- magnesium mercury zinc selenide MgHgZn₂Se₄ in I4̄2m, No. 121, Bi_Se center, sublattice concentration 1/16: HSE (remark: doubtful) net spin magnetization integrated over the cell 0.000 μ_B, maximum spin magnetic moment on a single atom 0.000 μ_B
- L12 FePd₃ in Pm3̄m, No. 221, Ca_Pd center, sublattice concentration 1/24: r²SCAN (remark: doubtful) net spin magnetization integrated over the cell 34.51 μ_B
- delafossite ScCuO₂ in R3̄m, No. 166, As_O center, As doping level: 12.5%: HSE net spin magnetization integrated over the cell 1 μ_B, maximum spin magnetic moment on a single atom 0.230 μ_B
- MoSSe, P_Se center in a sheet, sublattice concentration 1/12: r2SCAN+D3(BJ)-ATM net spin magnetization integrated over the cell 1 μ_B, maximum spin magnetic moment on a single atom 0.251 μ_B
- iron niobium sulfide FeNb₂S₆, neutral Fe_Nb center in a sheet, 27-atom host supercell: HSEsol net spin magnetization integrated over the cell 7 μ_B, maximum spin magnetic moment on a single atom 2.844 μ_B
- AgCu3In4Te8 in P1, Ni substituting for Cu (site 1 of 3), 1 in 6: GGA-PBEsol (remark: doubtful) net spin magnetization integrated over the cell 0.500 μ_B, maximum spin magnetic moment on a single atom 0.259 μ_B
- Tl₅F₃Br₂ in C2/m, No. 12, S_F center (4-fold site), sublattice concentration 1/9: DFT-LDA (remark: doubtful) net spin magnetization integrated over the cell 0.479 μ_B, maximum spin magnetic moment on a single atom 0.173 μ_B
- Sc3InS6 in R3, As substituting for S (site 2 of 2), 16.7% As: PBEsol+SOC (remark: doubtful: the moment doesn't fit the electron count, so bands are partly filled on this k-mesh) net spin magnetization integrated over the cell 0.798 μ_B, maximum spin magnetic moment on a single atom 0.245 μ_B, largest orbital moment magnitude on any atom 0.002 μ_B
- lanthanum yttrium oxide LaYO₃ in P6̄m2, No. 187, neutral V_Y center, 45-atom host supercell: r²SCAN net spin magnetization integrated over the cell 3 μ_B, maximum spin magnetic moment on a single atom 0.153 μ_B
- HgZn2S3 in R3m, Cu substituting for Zn (site 1 of 2), 1 in 8: r²SCAN (remark: doubtful: the moment doesn't fit the electron count, so bands are partly filled on this k-mesh) net spin magnetization integrated over the cell 0.777 μ_B, maximum spin magnetic moment on a single atom 0.252 μ_B
- theta-Al2O3 in C2/m, Re substituting for Al (4-fold site), 12.5% Re: r2SCAN+rVV10 net spin magnetization integrated over the cell 2 μ_B, maximum spin magnetic moment on a single atom 1.105 μ_B
- Sc3Al3N2O6 in C2/m, Mn substituting for Sc (4-fold site), 1 in 6: r2SCAN+rVV10 net spin magnetization integrated over the cell 4 μ_B, maximum spin magnetic moment on a single atom 3.416 μ_B
- K2NiPbN6O12 in Fm-3, P substituting for N, 1 in 12: r2SCAN+rVV10 net spin magnetization integrated over the cell 4 μ_B, maximum spin magnetic moment on a single atom 1.512 μ_B
- Ba5Nb4O15 in P-3m1, Hf substituting for Nb (3-fold site), 1 in 4: MN15-L net spin magnetization integrated over the cell 1 μ_B, maximum spin magnetic moment on a single atom 0.336 μ_B
- barium magnesium bismuth fluoride BaMgBiF in P4/nmm, No. 129, Fe_Mg center, sublattice concentration 1/8: r2SCAN+rVV10 net spin magnetization integrated over the cell 4 μ_B, maximum spin magnetic moment on a single atom 3.416 μ_B
- Ag₂GeS₃ in Cmc2₁, No. 36, Re_Ge center, Re doping level: 16.7%: GGA-PBEsol (remark: doubtful: the moment doesn't fit the electron count, so bands are partly filled on this k-mesh) net spin magnetization integrated over the cell 0.750 μ_B, maximum spin magnetic moment on a single atom 0.332 μ_B
- powellite (CaMoO₄), Pb_Mo center, sublattice concentration 1/8: DFT-LDA net spin magnetization integrated over the cell 2.001 μ_B, maximum spin magnetic moment on a single atom 0.421 μ_B
- bismuth chromium sulfide BiCrS₃ in P1̄, No. 2, Pb_Bi center, sublattice concentration 1/6: r2SCAN+rVV10 (remark: doubtful: the moment doesn't fit the electron count, so bands are partly filled on this k-mesh) net spin magnetization integrated over the cell 17.33 μ_B, maximum spin magnetic moment on a single atom 2.942 μ_B
- calcium tungsten oxide CaWO₄ in C2/c, No. 15, Ta_W center, sublattice concentration 1/4: DFT-LDA net spin magnetization integrated over the cell 1 μ_B, maximum spin magnetic moment on a single atom 0.106 μ_B
- AgInTe2 in I-42d, W substituting for In, 1 in 8: r²SCAN net spin magnetization integrated over the cell 1 μ_B, maximum spin magnetic moment on a single atom 0.736 μ_B
- calcium aluminum oxide Ca₂Al₂O₅ in Ima2, No. 46, Pd_Ca center, sublattice concentration 1/8: PBEsol+SOC net spin magnetization integrated over the cell 1.987 μ_B, maximum spin magnetic moment on a single atom 1.213 μ_B, largest orbital moment magnitude on any atom 0.198 μ_B
- B3 BeSe, Pt_Be center, sublattice concentration 1/27: r²SCAN net spin magnetization integrated over the cell 1.998 μ_B, maximum spin magnetic moment on a single atom 0.842 μ_B
- skippenite (Bi2Se2Te) in R-3m, P substituting for Se, 1 in 14: TM (remark: doubtful) net spin magnetization integrated over the cell 0.291 μ_B, maximum spin magnetic moment on a single atom 0.042 μ_B
- orthorhombic BiCrO₃, Sn_Bi center, sublattice concentration 1/8: r2SCAN+rVV10 (remark: not the ground state) net spin magnetization integrated over the cell 23 μ_B, maximum spin magnetic moment on a single atom 2.548 μ_B